When cubic indium(III) phosphide (InP) (F-43m, #216) (tensile axis ∥ [100], all other σ_ij = 0) is calculated with RPBE, the true tensile stress at 30% strain is 15.8 GPa, the true tensile stress at 32.5% strain is 16.1 GPa, the true tensile stress at 35% strain is 16.2 GPa, the true tensile stress at 37.5% strain is 15.9 GPa and the true tensile stress at 40% strain is 15.4 GPa.

When GaAs (F-43m) (in tension along [210], other stresses relaxed) is calculated with r2SCAN, the true tensile stress at 1% strain is 1.05 GPa, the true tensile stress at 2.5% strain is 2.61 GPa, the true tensile stress at 5% strain is 5.10 GPa, the true tensile stress at 7.5% strain is 7.32 GPa, the true tensile stress at 10% strain is 9.30 GPa and the true tensile stress at 12.5% strain is 11.0 GPa.

When an ordered alloy formed by replacing 1 out of every 16 Si atoms with Sn in silicon (Si) (Fd-3m, #227) (F-43m Si15Sn cell, zero net charge, [111] tensile loading, transverse and shear stresses relaxed) is calculated with RPBE, the true tensile stress at 15% strain is 16.0 GPa, the true tensile stress at 17.5% strain is 16.2 GPa, the true tensile stress at 18.8% strain is 16.0 GPa and the true tensile stress at 20% strain is 15.4 GPa.

When cubic tantalum mononitride (TaN) (Fm-3m, #225) (tensile axis ∥ [111], all other σ_ij = 0) is calculated with PBEsol (remark: in r2SCAN the structure is unstable, or nearly so, even before it's strained), the true tensile stress at 30% strain is 70.3 GPa, the true tensile stress at 32.5% strain is 77.4 GPa, the true tensile stress at 35% strain is 84.0 GPa, the true tensile stress at 37.5% strain is 89.9 GPa, the true tensile stress at 40% strain is 94.8 GPa and the true tensile stress at 42.5% strain is 98.7 GPa.

We ran PBEsol on cubic carbon (C) (Fd-3m, #227) ([100] tensile test under a steady hydrostatic tensile preload of 2 GPa, otherwise free to deform, stress and strain zeroed after preloading) and found that its true tensile stress at 15% strain is 131.6 GPa, its true tensile stress at 17.5% strain is 147.8 GPa, its true tensile stress at 20% strain is 161.9 GPa, its true tensile stress at 22.5% strain is 174.2 GPa, its true tensile stress at 25% strain is 184.8 GPa and its true tensile stress at 27.5% strain is 193.5 GPa.

When TiSi2 (Fddd) (C54 structure, axes b < a < c, in tension along [010], other stresses relaxed) is calculated with PBEsol, the true tensile stress at 1% strain is 3.10 GPa, the true tensile stress at 2.5% strain is 7.35 GPa, the true tensile stress at 5% strain is 13.5 GPa, the true tensile stress at 7.5% strain is 18.4 GPa, the true tensile stress at 10% strain is 22.4 GPa and the true tensile stress at 12.5% strain is 25.6 GPa.

We ran r2SCAN on hexagonal gallium(III) nitride (GaN) (P63mc, #186) (wurtzite-type, uniaxial deformation normal to (10-10) without Poisson relaxation) and found that its true tensile stress at 16.2% strain is 37.3 GPa, its true tensile stress at 18% strain is 36.4 GPa and its true tensile stress at 21% strain is 25.4 GPa.

We ran r2SCAN on an ordered alloy formed by replacing 1 out of every 8 Al atoms with Be in aluminum nitride (AlN) (P63mc, #186) (wurtzite, charge-neutral Al7BeN8 supercell, space group P3m1, uniaxial tension along [0001], other stress components relaxed) and found that its true tensile stress at 1% strain is 1.99 GPa, its true tensile stress at 2.5% strain is 5.26 GPa, its true tensile stress at 5% strain is 12.8 GPa, its true tensile stress at 7.5% strain is 21.6 GPa, its true tensile stress at 8.8% strain is 25.7 GPa and its true tensile stress at 10% strain is 29.5 GPa.

We ran RPBE on Rh (Fm-3m) (in tension along [210], other stresses relaxed) and found that its true tensile stress at 1% strain is 3.29 GPa, its true tensile stress at 2.5% strain is 7.77 GPa, its true tensile stress at 5% strain is 13.9 GPa, its true tensile stress at 7.5% strain is 17.9 GPa, its true tensile stress at 8.8% strain is 18.9 GPa and its true tensile stress at 10% strain is 19.4 GPa.

We ran PBEsol on Ge (Fd-3m) (under a constant hydrostatic pressure of 8 GPa, in tension along [100], other stresses relaxed, stress and strain counted from the hydrostatic state) and found that its true tensile stress at 15% strain is 15.5 GPa, its true tensile stress at 17.5% strain is 16.9 GPa, its true tensile stress at 20% strain is 18.1 GPa and its true tensile stress at 21.4% strain is 18.4 GPa.

We ran r2SCAN on cubic iridium (Ir) (Fm-3m, #225) (tensile axis ∥ [110], all other σ_ij = 0) (remark: past the first instability in r2SCAN) and found that its true tensile stress at 8.8% strain is 30.0 GPa, its true tensile stress at 10% strain is 30.3 GPa, its true tensile stress at 11.2% strain is 29.9 GPa and its true tensile stress at 12.5% strain is 28.5 GPa.

We ran PBEsol on WSi2 (I4/mmm) (C11b structure, under a constant hydrostatic pressure of 8 GPa, in tension along [001], other stresses relaxed, stress and strain counted from the hydrostatic state) (remark: past the first instability in r2SCAN) and found that its true tensile stress at 25% strain is 40.6 GPa.

When cubic copper (Cu) (Fm-3m, #225) (tensile axis ∥ [100], all other σ_ij = 0) is calculated with PBEsol, the true tensile stress at 1% strain is 0.91 GPa, the true tensile stress at 2.5% strain is 2.41 GPa, the true tensile stress at 5% strain is 5.16 GPa and the true tensile stress at 7.5% strain is 8.06 GPa.

When cubic cobalt disilicide (CoSi2) (Fm-3m, #225) (fluorite structure, uniaxial tension along [111], all other stress components relaxed) is calculated with RPBE, the true tensile stress at 1% strain is 2.12 GPa, the true tensile stress at 2.5% strain is 4.98 GPa, the true tensile stress at 5% strain is 8.64 GPa, the true tensile stress at 6.2% strain is 9.38 GPa, the true tensile stress at 7.5% strain is 9.59 GPa and the true tensile stress at 8.8% strain is 9.87 GPa.

We ran PBEsol on monoclinic gallium(III) oxide (Ga2O3) (C2/m, #12) (β-Ga₂O₃ prototype, setting b < c < a, β = 104°, tensile axis ∥ [001], other σ_ij = 0) and found that its true tensile stress at 7.5% strain is 11.9 GPa, its true tensile stress at 7.8% strain is 11.6 GPa, its true tensile stress at 8.1% strain is 10.6 GPa, its true tensile stress at 8.8% strain is 8.58 GPa and its true tensile stress at 10% strain is 7.18 GPa.

When cubic platinum dialuminide (PtAl2) (Fm-3m, #225) (fluorite structure, uniaxial tension along [100], all other stress components relaxed) is calculated with PBEsol (remark: past the first instability in r2SCAN), the true tensile stress at 25% strain is 20.6 GPa, the true tensile stress at 27.5% strain is 22.9 GPa, the true tensile stress at 30% strain is 25.2 GPa, the true tensile stress at 32.5% strain is 27.7 GPa, the true tensile stress at 35% strain is 30.1 GPa and the true tensile stress at 37.5% strain is 32.1 GPa.